Crystal  Space group  Case  Method  Remark  Result
tetragonal ordered ZrTaSe0.75S0.25  I4mm, #107  -  HSE06+D3(BJ)  -  near-Fermi-level density of states (DOS, window half-width ≈ 0.4 eV) 0.371 states/eV per atom
monoclinic ordered Cs0.5KRb0.5AuP  Pm, #6  (001) biaxial strain, ε = +2%  r2SCAN+D3(BJ)  -  energy difference ΔE with respect to the unstrained lattice 1.731 meV per atom; mean biaxial stress (tension positive) 0.448 GPa
Sc2InSe  R-3m  -  DFT (r2SCAN)  -  lattice parameter a 3.688 Å; unit-cell edge length c 22.82 Å; mass density 5.258 g cm⁻³; average nearest-neighbor distance 2.776 Å
monoclinic ordered Cu2Sn0.5Si0.5S3  Cm, #8  (001) biaxial strain, ε = -2.4%  hybrid DFT (HSE06)  -  distance from Sn to its farthest first-shell neighbor 2.512 Å; out-of-plane strain ε⊥ for the (001) orientation 1.533 %
MgHf2In  Fm-3m  -  DFT (r2SCAN)  -  heat of formation 0.02 eV/atom
GaSc3N3As  P3m1  -  PET-OMAD-S (machine-learned potential)  doubtful: it relaxed to a cell whose proportions differ from the given one's by over 8%; without LO-TO splitting  highest optical phonon frequency at Γ 642 cm⁻¹
orthorhombic InAl3AsBi3  Amm2, #38  -  DFT (r2SCAN)  -  V/N 31.2 Å³ per atom
rhombohedral ordered Sn0.4Ge0.6Se0.2Te0.8  R3m, #160  (11-20) biaxial strain, ε = -0.8%  r2SCAN+rVV10  -  calculated bandgap 0.34 eV